titanium tantalum aluminum carbide (Ti3Ta3Al2C4) (space group P-3m1, trigonal) was studied in PET-MAD-S 1.6 (machine-learned potential), where its atomic volume equals 12.9 Å^3/atom.